glassy Hf0.67Si0.27Ti0.06Ox by DFT (r2SCAN) (remark: a learned potential made the glass) -> static relative permittivity 13.7
amorphous Ti89Si11 oxide by DFT (r2SCAN) (remark: a learned potential made the glass) -> static relative permittivity 26.3
glassy Se0.46Ge0.29S0.25 by DFT (r2SCAN) (remark: a learned potential made the glass) -> static relative permittivity 6.91
glassy Ta0.69La0.31O2.19 by DFT (r2SCAN) (remark: a learned potential made the glass) -> static relative permittivity 18.9
amorphous Zn57Sn25Ga18 oxide by DFT (r2SCAN) (remark: a learned potential made the glass) -> static relative permittivity 16.3
glassy Ge0.37S0.3As0.28Te0.05 by DFT (r2SCAN) (remark: a learned potential made the glass) -> static relative permittivity 16.6
glassy aluminum silicon yttrium hafnium oxynitride (Al0.63Si0.21Y0.11Hf0.05O0.992N0.425) by DFT (r2SCAN) (remark: a learned potential made the glass) -> static relative permittivity 9.69
glassy aluminum silicon oxynitride (Al0.76Si0.24O0.679N0.627) by DFT (r2SCAN) (remark: a learned potential made the glass) -> static relative permittivity 9.26
glassy Ti0.59Ge0.32Al0.09O1.96 by DFT (r2SCAN) (remark: a learned potential made the glass) -> static relative permittivity 15.2
glassy Hf0.53Nb0.33Ti0.14O2.17 by DFT (r2SCAN) (remark: a learned potential made the glass) -> static relative permittivity 21.9
amorphous Si24Ge17Se59 by DFT (r2SCAN) (remark: a learned potential made the glass) -> static relative permittivity 9.14
glassy tin zinc indium oxide (Zn/(Sn+Zn+In) = 0.26, In/(Sn+Zn+In) = 0.11) by DFT (r2SCAN) (remark: a learned potential made the glass) -> static relative permittivity 15.2
glassy Sb0.4Se0.39S0.21 by DFT (r2SCAN) (remark: a learned potential made the glass) -> static relative permittivity 24.8
amorphous Ge26Se56Te18 by DFT (r2SCAN) (remark: a learned potential made the glass) -> static relative permittivity 10.5
amorphous Ta77Zr18Bi5 oxide by DFT (r2SCAN) (remark: a learned potential made the glass) -> static relative permittivity 21.1
glassy Ta0.73Ba0.27O2.1 by DFT (r2SCAN) (remark: a learned potential made the glass) -> static relative permittivity 16.6